Calculated properties

Compound & Space group & Theory & Result \\
\hline
barium lanthanum scandium oxide (BaLa2ScO5) & Immm, No. 71 & r2SCAN & nearest neighbours (Sc–O) 2.02 Å; nearest neighbours (La–O) 2.39 Å; nearest neighbours (Ba–O) 3.05 Å \\
potassium hafnium selenide (K2HfSe3) & C2/m, No. 12 & r²SCAN+rVV10 shifted to the HSE06 gap & refractive index at long wavelengths 2.38; electronic permittivity 5.64; refractive index at 589 nm 2.59; birefringence at long wavelengths 0.113; birefringence at 589 nm 0.184; Abbe number 7.4 \\
tantalum nitride (TaN) & I41md, No. 109 & r2SCAN & bulk over shear modulus 1.33; longitudinal sound speed 6.92 km/s; transverse sound speed 4.24 km/s; mean sound speed 4.68 km/s; Debye temperature 631 K; minimum lattice thermal conductivity 1.8 W/(m K) \\
Y-Pt-Ga compound Y4Pt3Ga & Pmm2, No. 25 & r2SCAN & electrons per atom (filled shells, Ga 4p) 2.4; band centre from the Fermi level (filled shells, Ga 4p) -2.07 eV \\